Calculated properties

MgCu2-type LuAl₂ / AM05 / density of electronic states g(E) within roughly 0.2 eV on either side of the Fermi level 0.610 states/eV per atom
Nb₅S₈, nanosheet, ε_biax = +1.6% in plane / RPBE / density of electronic states g(E) within roughly 0.2 eV on either side of the Fermi level 0.399 states/eV per atom
ordered Pt₂Ge₀.₅Si₀.₅ (No. 12) / WC / density of electronic states g(E) within roughly 0.2 eV on either side of the Fermi level 0.249 states/eV per atom
GeV₃C₃Sn (No. 25), under 2 GPa / PBEsol / density of electronic states g(E) within roughly 0.2 eV on either side of the Fermi level 0.528 states/eV per atom